Q: What does DFT-r2SCAN give for cleavage through a sheet of Ru on Co sites in the (111) plane of CoSi2 (Fm-3m) (fluorite-type structure, 2.05 Ru per nm² or 1 per 4 primitive cells of the plane, neutral cell, cut between atomic planes 1.53 Å apart, with Si outermost on both sides) (remark: not checked against measurements)?
A: The change in the relaxed work of separation per Ru atom (its segregation energy from the crystal to the new surface, negative if it embrittles) is -0.47 eV, the relative change in the relaxed work of separation (from the pure crystal's) is -4.6 % and the relaxed work of separation (both faces together) is 3.20 J/m².